First-principles data

DD-RSH-CAM predicts that a rhenium-for-gallium substitution (Re_Ga) in luzonite Ga0.75Al0.25As (P-43m, cubic) (alloy with ordered site occupancies) (remark: a charge may not be stable) has a highest stable charge of 2 e.
rev-vdW-DF2 gives the band of the Mo-Cl stretch of Cl bonded to Mo and Ti (mixed with the motion of the slab's own bonds; 2 modes per cell) at the reacting site after the step MoO2Cl2 → MoO2Cl* + Cl* on bare (100) surface of TiN (lateral cell size 1.2 nm²) (remark: the product may have lower forms) a mean length of the stretching bonds of 2.403 Å.
r2SCAN-D4/SMD//B3LYP-D4 predicts that aqueous Hf–N bond cleavage by H2O in Hf(OH)3-NH2 (oxidized Hf nitride surface cluster) (hydrolytic cleavage in neat water with 3 additional explicit waters) (remark: this method missed its lab check; the metal has fewer neighbors than in many solids, so may react far more easily than its film; the metal may hold too few waters; ωB97M-V's barriers on metals are below measured ones) has a Gibbs energy barrier at 25 °C (largest rise from the reactants or any minimum reached first) of 46.7 kJ/mol and a log10 of the Eyring rate per bond in s⁻¹ (25 °C, in pure water) of 4.6.
r2SCAN on HSE06 geometries predicts that a scandium–nitrogen defect pair (Sc_Hf–N_O) in monoclinic HfO2 (P21/c, monoclinic) (charge -1, spin 1/2, on the O site with 4 Hf at a mean 2.20 Å, about C1 symmetry, nucleus: O with 3 Hf at 2.11 to 2.23 Å and 1 Sc at 2.22 Å, 2.75 Å from the atom with the most spin) (remark: this charge is never the stable one) has a quadrupole coupling eQVzz/h of ¹⁷O of -0.73 MHz and a net spin on the atom (in its Voronoi cell) of 0.029 electrons.
r2SCAN meta-GGA gives an O atom (bonded to 1 In and 2 Ga; 3.67 Å from the defect) at an O vacancy (charge +2; the missing O was bonded to 2 In and 1 Ga; nearest metals In at 2.1 Å, Ga at 2.2 Å, In at 2.5 Å, In at 2.9 Å and In at 3.1 Å) in amorphous indium-gallium oxide (1:2 In:Ga) (remark: such values missed their lab check; a learned potential made the glass; includes a lasting rearrangement of the glass) a quadrupole coupling C_Q of ¹⁷O of 7.28 MHz and a field-gradient asymmetry η of 0.23.
PBEsol on HSE06 geometries predicts that interstitial Ir in alpha-quartz SiO2 (P3221) (charge 0, spin 1/2, about C1 symmetry, nucleus: O with 2 Si at 1.61 to 1.62 Å, 3.37 Å from the atom with the most spin) has an isotropic ¹⁷O hyperfine coupling a of -2.48 MHz, an axial ¹⁷O hyperfine coupling b (A∥ = a + 2b) of -1.32 MHz, a quadrupole coupling eQVzz/h of ¹⁷O of -5.21 MHz and a net spin on the atom (in its Voronoi cell) of 0.011 electrons.
rev-vdW-DF2 predicts that SiH2I_ad on the NiSi(111) facet terminated by both Ni and Si and already bearing I adatoms at an areal density of 5.2 nm⁻² (simulation cell of 1.16 nm² in the surface plane) (remark: this method missed its lab check on clean surfaces; an adsorbed state may be short-lived) has a formation energy (against SiH4(g), HI(g) and H2(g)) of -0.80 eV and a change in adsorption energy from the clean surface (positive if weaker) of 1.03 eV.
r2SCAN+rVV10//rev-vdW-DF2 gives the elementary step SiHCl3* → SiCl3* + H* on the Si termination of NbSi2(10-12) at 9.1 nm⁻² Cl precoverage (simulation cell of 1.53 nm² in the surface plane) (remark: the same calculation in rev-vdW-DF2 missed its lab check on clean surfaces' barriers; the layer has a lower arrangement that the search missed; the surface itself rearranges; counts from the reactant's rearranged layer; the top may be too high, as its layer is in a higher form than the reactant's; the search may have missed a lower arrangement of the layer; may include a further rebuilding of the surface; the clean surface's value is doubtful) an energy of the transition state less that on the clean surface, both relative to the gas of 1.77 eV.
RPBE//r2SCAN+rVV10 gives the etch step (*O)SiF3 + HF(g) + HF(g) → *OH + HF(g) + SiF4(g) (HF breaking the last Si-O back bond, with a second HF as the proton's relay; once the site has reacted with 2 HF; the site also has a dative bond to *NH2) on non-crystalline Si2N2O with functional groups at areal densities of 1.7 nm⁻² (NH2), 3.4 nm⁻² (OH) and 3.4 nm⁻² (NH) (at the Si (initially F 1.64/1.64/1.67 Å, N 1.75 Å, O 1.77 Å) where the 1.77 Å bond breaks, 1.18 nm² cell area) (remark: r2SCAN+rVV10 missed its lab check on barriers; a higher saddle may lie on the way; its edge-sharing tetrahedra may be unusually reactive; one patch of a glass that a learned potential made; one site of one small amorphous model; the reference surface relaxed to a lower form; the relay never takes the proton; the surface is metastable, as it has a lower form) a transition-state energy (relative to the separated reactants) of 1.20 eV.
r2SCAN meta-GGA predicts that CdS (P63mc) (wurtzite structure, in tension along [0001], other stresses relaxed) has a strain energy (at 15% tensile strain) of 119.9 meV/atom, a strain energy (at 16.9% tensile strain) of 148.9 meV/atom, a strain energy (at 17.5% tensile strain) of 158.9 meV/atom, a strain energy (at 18.1% tensile strain) of 168.6 meV/atom, a strain energy (at 18.8% tensile strain) of 178.4 meV/atom and a strain energy (at 20% tensile strain) of 196.6 meV/atom.
r2SCAN+rVV10 predicts that the reaction Al-N + H2S → Al-SH + H-N of one molecule with one Al-N bond in amorphous AlN (at one 1.87 Å bond picked as typical, with the attacked Al bonded to 4 N, and the leaving N to 3 Al at angles of 110° and 114° to the bond) (remark: this method missed its lab check on reaction energies; a learned potential made the glass; other bonds change too; the search is unsure in glasses with a metal; the molecule falls apart with no barrier; the attacked bond doesn't fully break) has a free energy of reaction (each gas at 1 bar, 25 °C) of 4.24 eV, a free energy of reaction (each gas at 1 bar, 400 °C) of 4.93 eV and a free energy of reaction (each gas at 1 bar, 900 °C) of 5.82 eV.
optB88-vdW//rev-vdW-DF2 gives the reaction N2H4* → NH2NH* + H* on Ru(10-15) precovered with 1.8 (Cp) per nm² (1.69 nm² cell) (remark: the same calculation in rev-vdW-DF2 missed its lab check on clean surfaces' barriers; any barrier to entering the layer is left out) an energy of the transition state relative to the gas-phase reactant of -1.02 eV.
RPBE on r2SCAN+rVV10 geometries gives a short-circuited W(110)/Hf0.5Zr0.5O2(001)/W(110) capacitor with a polar Pca2_1 film (8-cation-plane ordered-alloy film, bcc W electrodes strained to the film's in-plane lattice, abrupt monodomain model, P referenced to cubic fluorite, top electrode's interfacial plane replaced by Ta) (remark: not checked against measurements; such voltages were far off in lab checks, mostly with the wrong sign) a built-in voltage (top electron barrier minus bottom, at zero displacement field) of -0.33 V.
transition-state theory with Eckart tunneling on r2SCAN-D4//ωB97X-D3(BJ) (ωB97X-V for some structures) predicts that the gas-phase ligand exchange Ru(acac)2(CO)2 + Al(CH3)2Cl → Ru(acac)Cl(CO)2 + Al(acac)(CH3)2 (acac: acetylacetonate) (remark: not checked against measurements; overstated, as the saddle lies below the reactants) has a log10 of the rate constant in cm³ molecule⁻¹ s⁻¹ (100 °C, high-pressure limit) of -11.9, a log10 of the rate constant in cm³ molecule⁻¹ s⁻¹ (200 °C, high-pressure limit) of -12.8, a log10 of the rate constant in cm³ molecule⁻¹ s⁻¹ (300 °C, high-pressure limit) of -13.3 and a log10 of the rate constant in cm³ molecule⁻¹ s⁻¹ (400 °C, high-pressure limit) of -13.6.
PBE0-D3(BJ)/SMD//B3LYP-D4 with no outer waters predicts that the aqueous conversion of [Y(C5H7O2)(OH)(H2O)5]⁺ (square antiprismatic, singlet, ligand bound by 2 carbonyl O) to [Y(C5H7O2)(OH)(H2O)3]⁺ (octahedral, singlet, ligand bound by 2 carbonyl O) (balanced by liquid water; ligand, in any protonation state: acetylacetonate) (remark: not checked against measurements) has a standard Gibbs energy change at 25 °C of -1.7 kJ/mol.
transition-state theory on HSE06-D3(BJ)//r2SCAN+rVV10 predicts that the etch step CHF3(g) → CHF2 (on 1 S) + F (on 1 Zn) (CHF3 breaking its C-F bond) on adsorbate-free zinc-blende ZnS(110) surface (lateral cell area of 1.22 nm²) (remark: not checked against measurements) has a log10 of the rate of crossing the barrier in s⁻¹ (from the gas at 1 Torr, per free site, 25 °C) of -25.6, a log10 of the rate of crossing the barrier in s⁻¹ (from the gas at 1 Torr, per free site, 250 °C) of -13.8, a log10 of the rate of crossing the barrier in s⁻¹ (from the gas at 1 Torr, per free site, 600 °C) of -7.4, a log10 of the rate constant of crossing the barrier in s⁻¹ (from the adsorbed state, 25 °C) of -19.5, a log10 of the rate constant of crossing the barrier in s⁻¹ (from the adsorbed state, 250 °C) of -6.1 and a log10 of the rate constant of crossing the barrier in s⁻¹ (from the adsorbed state, 600 °C) of 1.1.
binary-encounter-Bethe (BEB) theory on G0W0 levels//ωB97X-D3(BJ) gives gaseous iPrOH (name: isopropanol) (remark: not checked against measurements) an electron-impact ionization rate coefficient (Maxwellian electrons, kT = 2 eV) of 1.3e-16 m³/s, an electron-impact ionization rate coefficient (Maxwellian electrons, kT = 3 eV) of 1.4e-15 m³/s, an electron-impact ionization rate coefficient (Maxwellian electrons, kT = 5 eV) of 1.1e-14 m³/s and an electron-impact ionization rate coefficient (Maxwellian electrons, kT = 10 eV) of 6.5e-14 m³/s.
r2SCAN+rVV10 predicts that layered hexagonal (held flat) ZnO with Li on 8.33% of the cation sites and Al on 8.33% of the cation sites (stress-free, one quasi-random Zn40Li4Al4O48 cell) has an effective coordination number of Zn of 4.4, a mean bond length of Zn of 2.019 Å, an effective coordination number of Li of 4.0, a mean bond length of Li of 1.999 Å, an effective coordination number of Al of 4.6 and a mean bond length of Al of 1.855 Å.
r2SCAN meta-GGA gives a Ga atom (bonded to 4 O; 3.44 Å from the defect) at an O vacancy holding one H (charge -1; as H on metal; the missing O was bonded to 2 In and 2 Ga; nearest metals In at 1.6 Å, In at 2.1 Å, Ga at 2.2 Å, Ga at 2.3 Å and Zn at 3.4 Å) in amorphous In-Ga-Zn-O (In:Ga:Zn = 2:3:1) (remark: not checked against measurements; a learned potential made the glass; metals trap two of the electrons, and in HSE06 such forms are almost never as stable as charge +1; without the cell's charged background, about 0.2 eV higher per unit of positive charge; with the core hole its sign may differ) an initial-state Ga 1s binding-energy shift (relative to its element's mean in the defect-free film) of 0.20 eV and an initial-state Ga 1s binding-energy shift (relative to the same atom without the defect) of -0.04 eV.
r2SCAN-D4//ωB97X-D3(BJ) gives the gas-phase ligand exchange Rh(Me-amd)(CO)2 + SiH3N(CH3)2 → Rh(N(CH3)2)(CO)2 + SiH3N(C(CH3)(NCH3))(CH3) (Me-amd: N,N'-dimethylacetamidinate) (remark: not checked against measurements) a reaction enthalpy at 298 K of 100.3 kJ/mol.
r2SCAN meta-GGA predicts that vanadium on the silicon sublattice at the Si-core 30° Shockley partial dislocation in cubic SiC (F-43m, cubic) (Burgers vector 1/6⟨112⟩, line along ⟨110⟩, glide plane (111), core structure: glide set, with its core atoms paired along the line, one defect per 12.3 Å of line) (remark: this method missed its lab check in Si) has a binding energy to the dislocation (positive if they attract, Fermi level at mid-gap, charge 0 at the core and +1 in the bulk) of 0.46 eV, a binding energy to the dislocation (positive if they attract, charge +1) of 0.46 eV and a binding energy to the dislocation (positive if they attract, charge 0) of 0.66 eV.
rev-vdW-DF2 predicts that Hf(N(CH3)2)3 adsorbed on Si-terminated HfSi(210) (axes b < c < a) has a shortest bond from adsorbate Hf to surface Si of 2.70 Å, a shortest bond from adsorbate Hf to surface Hf of 3.33 Å, a shortest bond from adsorbate N to surface Hf of 2.32 Å, a Hf-C bond length within the adsorbate of 2.76 Å, a longest Hf-N bond length within the adsorbate of 2.23 Å and a longest C-N bond length within the adsorbate of 1.49 Å.
rev-vdW-DF2 gives TaF on Si-terminated TaSi2(10-12) with 15.7 preadsorbed Si atoms per nm² (simulation cell of 1.53 nm² in the surface plane) (remark: the layer has a lower arrangement that the search missed; the layer is metastable) a shortest bond from adsorbate Ta to surface Si of 2.52 Å, a shortest bond from adsorbate Ta to surface Ta of 3.33 Å and a Ta-F bond length within the adsorbate of 1.91 Å.
TASK predicts that an O vacancy plus N close to the interface between amorphous SiO2 and a MoS2 monolayer (in the amorphous SiO2, 1.8 Å away from interface 1) (remark: one site in one model; shallow levels aren't counted) has a stable charge with the Fermi level at the VBM of monolayer MoS2 of 0.00 e and a stable charge with the Fermi level at the CBM of monolayer MoS2 of -1 e.